Calculated properties

Crystal	Symmetry	Method	Remark	Result
SnSi11	P-4m2	PET-OMat-S (machine-learned potential)	-	elastic constant C44 63.16 GPa; Poisson's ratio (Hill average) 0.228; Vickers hardness (empirical estimate) 8.091 GPa; longitudinal speed of sound in a polycrystal 7.430 km/s; transverse speed of sound in a polycrystal 4.411 km/s; elastic Debye temperature 523.1 K
NiIr7	Fm-3m	DFT-PBEsol	-	elastic constant C44 250.9 GPa; largest spin moment on one atom 0.923 μB; Poisson's ratio (Hill average) 0.260; longitudinal speed of sound in a polycrystal 5.479 km/s; transverse speed of sound in a polycrystal 3.123 km/s; elastic Debye temperature 431.5 K
BaRh3Ge2	P6/mmm	SevenNet-0 (machine-learned potential)	-	elastic constant C44 55.58 GPa; Poisson's ratio (Hill average) 0.350; longitudinal speed of sound in a polycrystal 4.535 km/s; transverse speed of sound in a polycrystal 2.179 km/s; elastic Debye temperature 274.5 K
TiV2Si2C5	P3m1	PET-MAD-S 1.6 (machine-learned potential)	-	elastic constant C44 81.54 GPa; Poisson's ratio (Hill average) 0.272; longitudinal speed of sound in a polycrystal 9.358 km/s; transverse speed of sound in a polycrystal 5.235 km/s; elastic Debye temperature 772.9 K
Ti2MoIr	Fm-3m	DFT (r2SCAN)	-	elastic constant C44 80.28 GPa; Poisson's ratio (Hill average) 0.312; longitudinal speed of sound in a polycrystal 5.746 km/s; transverse speed of sound in a polycrystal 3.001 km/s; elastic Debye temperature 404.6 K
ScTiNi4Al2	P4/mmm	MACE-MPA-0 (machine-learned potential)	-	elastic constant C44 78.55 GPa; Poisson's ratio (Hill average) 0.330; longitudinal speed of sound in a polycrystal 5.941 km/s; transverse speed of sound in a polycrystal 2.991 km/s; elastic Debye temperature 421.8 K
ordered Hg0.4Zn0.6S0.2Se0.8	R3m	DFT-PBEsol	-	elastic constant C44 18.10 GPa; Poisson's ratio (Hill average) 0.343; longitudinal speed of sound in a polycrystal 3.684 km/s; transverse speed of sound in a polycrystal 1.800 km/s; elastic Debye temperature 208.2 K
BaScGaTe4	P-42m	MACE-MPA-0 (machine-learned potential)	-	elastic constant C44 11.94 GPa; Poisson's ratio (Hill average) 0.254; longitudinal speed of sound in a polycrystal 2.722 km/s; transverse speed of sound in a polycrystal 1.564 km/s; elastic Debye temperature 153.7 K
Cs2Ag2SeTe	P-6m2	DFT-PBEsol	-	elastic constant C44 12.43 GPa; Poisson's ratio (Hill average) 0.276; longitudinal speed of sound in a polycrystal 2.942 km/s; transverse speed of sound in a polycrystal 1.637 km/s; elastic Debye temperature 168.1 K
LaMnSi3	I4mm	PET-OMat-S (machine-learned potential)	-	elastic constant C44 51.60 GPa; Poisson's ratio (Hill average) 0.276; longitudinal speed of sound in a polycrystal 5.870 km/s; transverse speed of sound in a polycrystal 3.264 km/s; elastic Debye temperature 416.2 K
LaPdGa5	P4/mmm	DFT-PBEsol	-	elastic constant C44 42.64 GPa; Poisson's ratio (Hill average) 0.263; longitudinal speed of sound in a polycrystal 4.447 km/s; transverse speed of sound in a polycrystal 2.520 km/s; elastic Debye temperature 310.9 K
BaGa3Cd	I4mm	PET-OMAD-S (machine-learned potential)	-	elastic constant C44 23.61 GPa; Poisson's ratio (Hill average) 0.318; longitudinal speed of sound in a polycrystal 3.268 km/s; transverse speed of sound in a polycrystal 1.690 km/s; elastic Debye temperature 197.5 K
Zr3Ir2In3	P-62m	SevenNet-l3i5 (machine-learned potential)	-	elastic constant C44 25.48 GPa; Poisson's ratio (Hill average) 0.395; longitudinal speed of sound in a polycrystal 4.035 km/s; transverse speed of sound in a polycrystal 1.684 km/s; elastic Debye temperature 206.7 K
Sr2CaBN3	P4/mmm	PET-OMAD-S (machine-learned potential)	-	elastic constant C44 0.54 GPa; Poisson's ratio (Hill average) 0.412
Ag2CaPbBr6	R3	PET-OMAD-S (machine-learned potential)	-	elastic constant C44 8.06 GPa; Poisson's ratio (Hill average) 0.403; longitudinal speed of sound in a polycrystal 2.766 km/s; transverse speed of sound in a polycrystal 1.114 km/s; elastic Debye temperature 121.5 K
VNb2	I4/mmm	hybrid DFT (HSE06)	-	elastic constant C44 -18.18 GPa
Mg3YZn4	P4/mmm	PET-OMAD-S (machine-learned potential)	-	elastic constant C44 44.44 GPa; Poisson's ratio (Hill average) 0.258; longitudinal speed of sound in a polycrystal 4.563 km/s; transverse speed of sound in a polycrystal 2.604 km/s; elastic Debye temperature 326.8 K
LuRu2Ga2B	P4/mmm	SevenNet-l3i5 (machine-learned potential)	-	elastic constant C44 22.79 GPa; Poisson's ratio (Hill average) 0.353; longitudinal speed of sound in a polycrystal 4.645 km/s; transverse speed of sound in a polycrystal 2.214 km/s; elastic Debye temperature 297.7 K
HfAuGa	F-43m	DFT (LDA)	-	elastic constant C44 77.30 GPa; Poisson's ratio (Hill average) 0.325; longitudinal speed of sound in a polycrystal 4.231 km/s; transverse speed of sound in a polycrystal 2.155 km/s; elastic Debye temperature 267.7 K
YCr2Ga2C	P4/mmm	PET-OMat-S (machine-learned potential)	-	elastic constant C44 82.71 GPa; Poisson's ratio (Hill average) 0.226; longitudinal speed of sound in a polycrystal 6.233 km/s; transverse speed of sound in a polycrystal 3.707 km/s; elastic Debye temperature 499.8 K
Ca2MgTe3	P-3m1	SevenNet-0 (machine-learned potential)	-	elastic constant C44 22.70 GPa; Poisson's ratio (Hill average) 0.293; longitudinal speed of sound in a polycrystal 3.938 km/s; transverse speed of sound in a polycrystal 2.130 km/s; elastic Debye temperature 225.9 K
Cs3AgO	P6_3/mmc	DFT-PBEsol	-	elastic constant C44 1.59 GPa; highest zone-centre vibration of the computed cell 311.1 cm⁻¹; Poisson's ratio (Hill average) 0.284; longitudinal speed of sound in a polycrystal 1.691 km/s; transverse speed of sound in a polycrystal 0.928 km/s; elastic Debye temperature 91.32 K
Zr2RhNiCu2Al2	P-4m2	PET-OMat-S (machine-learned potential)	doubtful: the cell is unstable against strain in DFT	elastic constant C44 33.96 GPa; Poisson's ratio (Hill average) 0.404; longitudinal speed of sound in a polycrystal 5.026 km/s; transverse speed of sound in a polycrystal 2.017 km/s; elastic Debye temperature 274.7 K
AuCd2GaTe4	I-42m	SevenNet-0 (machine-learned potential)	-	elastic constant C44 13.26 GPa; Poisson's ratio (Hill average) 0.381; longitudinal speed of sound in a polycrystal 2.862 km/s; transverse speed of sound in a polycrystal 1.257 km/s; elastic Debye temperature 130.6 K
ScInS2	R3m	MACE-MPA-0 (machine-learned potential)	-	elastic constant C44 16.24 GPa; Poisson's ratio (Hill average) 0.264; longitudinal speed of sound in a polycrystal 4.056 km/s; transverse speed of sound in a polycrystal 2.296 km/s; elastic Debye temperature 267.8 K
In2AlNAs2	I-4m2	hybrid DFT (HSE06)	-	elastic constant C44 49.66 GPa; Poisson's ratio (Hill average) 0.293; Vickers hardness (empirical estimate) 6.050 GPa; longitudinal speed of sound in a polycrystal 5.048 km/s; transverse speed of sound in a polycrystal 2.733 km/s; elastic Debye temperature 325.6 K
In6N2P3As	P3m1	hybrid DFT (HSE06)	-	elastic constant C44 29.43 GPa; Poisson's ratio (Hill average) 0.313; Vickers hardness (empirical estimate) 5.019 GPa; longitudinal speed of sound in a polycrystal 4.737 km/s; transverse speed of sound in a polycrystal 2.470 km/s; elastic Debye temperature 291.6 K
CaMgBiI	R-3m	PET-OMat-S+D3(BJ) (machine-learned potential)	-	elastic constant C44 10.61 GPa; Poisson's ratio (Hill average) 0.263
SrLaRu2Sn2	P4mm	MACE-MPA-0 (machine-learned potential)	-	elastic constant C44 18.09 GPa; Poisson's ratio (Hill average) 0.277; longitudinal speed of sound in a polycrystal 3.434 km/s; transverse speed of sound in a polycrystal 1.908 km/s; elastic Debye temperature 213.8 K
ordered In0.5Al0.5Bi	I-42d	PET-MAD-S 1.6 (machine-learned potential)	-	elastic constant C44 28.76 GPa; Poisson's ratio (Hill average) 0.276; longitudinal speed of sound in a polycrystal 3.254 km/s; transverse speed of sound in a polycrystal 1.809 km/s; elastic Debye temperature 183.1 K
BaCuAl2	R-3m	PET-OMat-S (machine-learned potential)	-	elastic constant C44 17.71 GPa; Poisson's ratio (Hill average) 0.238; longitudinal speed of sound in a polycrystal 4.394 km/s; transverse speed of sound in a polycrystal 2.576 km/s; elastic Debye temperature 290.9 K
YRu	Pm-3m	hybrid DFT (HSE06)	-	elastic constant C44 41.28 GPa; Poisson's ratio (Hill average) 0.304; longitudinal speed of sound in a polycrystal 4.856 km/s; transverse speed of sound in a polycrystal 2.578 km/s; elastic Debye temperature 319.4 K